Task: estimate the DFT (r2SCAN) result for MgBeAl2O4F2 (Pnma).
Answer: net magnetization 0.00 Bohr magnetons per atom

Task: estimate the DFT (r2SCAN) result for Y2O3 (P6122).
Answer: net magnetization 0.00 Bohr magnetons per atom

Q: What does DFT (r2SCAN) give for tetragonal chromium zinc boride (Cr3ZnB) (No. 115)?
A: The net magnetization is 0.00 Bohr magnetons per atom.

Task: estimate the DFT (r2SCAN) result for marshite (copper(I) iodide).
Answer: net magnetization 0.00 Bohr magnetons per atom

Task: estimate the r2SCAN+rVV10 result for monoclinic Zr2Te3F2 (No. 4).
Answer: net magnetization 0.00 Bohr magnetons per atom

Q: What does DFT (r2SCAN) give for hexagonal iron palladium antimonide (FePd3Sb2) (No. 187)?
A: The net magnetization is 0.00 Bohr magnetons per atom.

Q: What does r2SCAN+rVV10 give for tetragonal In2GeSe (No. 122)?
A: The net magnetization is 0.00 Bohr magnetons per atom.

Task: estimate the DFT (r2SCAN) result for monoclinic hafnium niobium oxide (HfNb2O5) (No. 14).
Answer: net magnetization 0.00 Bohr magnetons per atom

Q: What does DFT (PBEsol) give for TiVGa (P63/mmc)?
A: The net magnetization is 0.00 Bohr magnetons per atom.

Q: What does DFT (r2SCAN) give for triclinic copper ruthenium oxide (Cu2RuO3) (No. 2)?
A: The net magnetization is 0.00 Bohr magnetons per atom.

Q: What does r2SCAN+rVV10 give for rhombohedral CsGa3Te8Cl12 (No. 155)?
A: The net magnetization is 0.00 Bohr magnetons per atom.

Q: What does DFT (r2SCAN) give for Sr2ZnO2(SeO4) (I4/mcm)?
A: The net magnetization is 0.00 Bohr magnetons per atom.

Q: What does DFT (r2SCAN) give for trigonal thallium chromium telluride (TlCrTe2) (No. 164) (remark: the magnetic order is undecided)?
A: The net magnetization is 0.76 Bohr magnetons per atom.

Task: estimate the r2SCAN+rVV10 result for tetragonal gallium bromide (Ga3Br5) (No. 142).
Answer: net magnetization 0.00 Bohr magnetons per atom

Q: What does r2SCAN+rVV10 give for orthorhombic titanium nickel phosphide (Ti2Ni4P3) (No. 38)?
A: The net magnetization is 0.00 Bohr magnetons per atom.

Q: What does DFT (r2SCAN) give for cubic cobalt beryllium silicide (Co4BeSi8) (No. 221)?
A: The net magnetization is 0.00 Bohr magnetons per atom.

Task: estimate the DFT (r2SCAN) result for Pd5TlGe (P4/mmm).
Answer: net magnetization 0.00 Bohr magnetons per atom

Task: estimate the r2SCAN+rVV10 result for monoclinic TaNbGe2As6 (No. 8).
Answer: net magnetization 0.00 Bohr magnetons per atom

Task: estimate the DFT (r2SCAN) result for tetragonal lithium platinum hydride (LiPt2H7) (No. 139).
Answer: net magnetization 0.00 Bohr magnetons per atom

Task: estimate the r2SCAN+U result for trigonal Cu4FeGa3Rh2O11 (No. 156) (remark: the magnetic order is undecided).
Answer: net magnetization 0.00 Bohr magnetons per atom

Task: estimate the r2SCAN+D4 result for triclinic S6O18 (No. 2).
Answer: net magnetization 0.00 Bohr magnetons per atom

Q: What does DFT (r2SCAN) give for cubic Ti-V-Mn compound TiVMn2 (No. 225)?
A: The net magnetization is 0.21 Bohr magnetons per atom.

Q: What does DFT (r2SCAN) give for tetragonal Mn-Ni-Be-Ga compound MnNi4Be2Ga (No. 123)?
A: The net magnetization is 0.65 Bohr magnetons per atom.

Q: What does DFT (r2SCAN) give for Nb2MoO6 (P42/mnm)?
A: The net magnetization is 0.00 Bohr magnetons per atom.